Calculated properties

When FeSe (beta, NiAs (B8) type, P63/mmc) is measured, a = 3.644, c = 5.97 Å (Se-excess solid solution range, X-ray diffraction). When FeSe (hexagonal, P63/mmc) is measured, the density is 6.7 g/cm³ (298 K).
Q: What does PBEsol give for iron monoselenide (P63/mmc, #194) (no spin)?
A: The lattice constant a is 3.516 Å, the lattice constant c is 5.142 Å, the density is 8.135 g/cm³ and the mean distance to the nearest neighbour is 2.403 Å.

Task: estimate the optB88-vdW result for Cd3Zn2S3Se2 (Cm, #8) (+1.5% uniaxial strain along [001]).
Answer: hole mass (harmonic mean over directions) 0.249 m_e

Q: What does vdW-DF-cx give for Ni2GeSi (P21, #4) (remark: doubtful: it includes the strain energy of another functional's geometry)?
A: The formation energy is -0.29 eV/atom.

Task: estimate the PET-OMAD-S (machine-learned potential) result for Hg2Zn3S4Se (R3m, #160).
Answer: shear modulus (Hill average) 23.36 GPa, Young's modulus (Hill average) 62.54 GPa, elastic constant C11 97.64 GPa, elastic constant C12 45.51 GPa, elastic constant C13 44.28 GPa and elastic constant C33 120.2 GPa